formula & space group & system & theory & remark & isotropic hyperfine constant a$_{iso}$ of ¹³⁹La [MHz] & ¹³⁹La dipolar hyperfine term A$_{dip}$ (A∥ = A$_{iso}$ + 2A_dip) [MHz] \\
\hline
hexagonal La2O3 & P-3m1 & N on O's site next to interstitial H, charge -1, spin 1/2, on the O site with 6 La at a mean 2.73 Å, about C3v symmetry, nucleus: La with 7 O at 2.36 to 2.82 Å, 4.23 Å from the atom with the most spin, mean of 3 alike & DD-PBE0 on HSE06 geometries & hardly checked against measurements for such a metal; this charge is never the stable one; the orbital term is left out, and may be large; the isotropic part lacks core polarization & -9.63 & 2.26 \\
hafnon (HfSiO$_4$) & - & hafnium-site lanthanum neighboring interstitial hydrogen, charge +2, spin 1, about C1 symmetry, nucleus: La with 8 O at 2.33 to 2.47 Å and 1 H at 2.65 Å, part of the defect, 4.78 Å from the atom with the most spin & PBEsol on HSE06 geometries & the defect's images may have set the spin's place; the isotropic part lacks core polarization & 19.5 & -5.96 \\
HfZrO4 & Pc & C on O's site next to La on Hf's site, polar orthorhombic phase, Hf and Zr in alternate (001) planes, charge 0, spin 1/2, on the O site with 2 Hf and 2 Zr at a mean 2.19 Å, about C1 symmetry, nucleus: La with 7 O at 2.29 to 2.79 Å and 1 C at 2.58 Å, part of the defect, 2.58 Å from the atom with the most spin & DD-PBE0 on HSE06 geometries & this charge is never the stable one; the isotropic part lacks core polarization & -17.7 & 7.28 \\
monoclinic ZrO2 & P21/c & La on Zr's site next to Y on Zr's site, charge -1, spin 1/2, about C1 symmetry, nucleus: La with 7 O at 2.26 to 2.45 Å, part of the defect, 2.31 Å from the atom with the most spin & PBEsol on HSE06 geometries & this charge is never the stable one; the isotropic part lacks core polarization & 118 & 56.5 \\
alpha-Al2O3 & R-3c & Ge on Al's site next to La on Al's site, charge 0, spin 1/2, about C1 symmetry, nucleus: La with 9 O at 2.14 to 2.88 Å, part of the defect, 3.31 Å from the atom with the most spin & DFT-HSE06 & this charge is never the stable one; the isotropic part lacks core polarization & -2.03 & 0.33 \\
monoclinic HfO2 & P21/c & La on Hf's site next to Sc on Hf's site, charge -1, spin 1/2, about C1 symmetry, nucleus: La with 7 O at 2.23 to 2.47 Å, part of the defect, 2.35 Å from the atom with the most spin & DD-PBE0 on HSE06 geometries & this charge is never the stable one; the isotropic part lacks core polarization & 144 & 38.4 \\